First-principles data

We ran PBEsol on HSE06 geometries on the W-C pair (W(Hf)–C(O)) in baddeleyite-type HfO₂ (-1 charge state, spin-1/2, at the O site with 4 Hf neighbors at an average distance of 2.20 Å, near-C1 symmetry) and found that its net spin on all the C atoms is -0.03 electrons, its net spin on all the Hf atoms is 0.07 electrons, its net spin on all the O atoms is 0.24 electrons and its net spin on all the W atoms is 0.72 electrons. We ran r²SCAN on HSE06 geometries on a Cd-on-Si substitution in 4H-CSi (4H, q = 0, S = 1, Si(h) site, approx. Cs symmetry) and found that its net spin on all the C atoms is 1.77 electrons, its net spin on all the Cd atoms is 0.15 electrons and its net spin on all the Si atoms is 0.08 electrons. When the Sc-C pair (Sc(Hf)–C(O)) in ordered Hf₀.₅Zr₀.₅O₂ (#7) (ferroelectric orthorhombic phase with alternating (001) planes of Hf and Zr, q = 0, S = 1/2, at the O site neighboring 2 Hf and 1 Zr at 2.11 Å on average, near-C1 symmetry) is calculated with r²SCAN on HSE06 geometries (remark: this charge is never the stable one), the net spin on all the C atoms is 0.60 electrons, the net spin on all the Hf atoms is 0.09 electrons, the net spin on all the O atoms is 0.24 electrons, the net spin on all the Sc atoms is 0.01 electrons and the net spin on all the Zr atoms is 0.07 electrons. When the Mg–vacancy pair (V(C)–Mg(C)) in C (#227) (defect charge -3, electron spin 1/2, point symmetry close to C_i) is calculated with HSE06 hybrid DFT, the net spin on all the C atoms is 0.98 electrons and the net spin on all the Mg atoms is 0.03 electrons.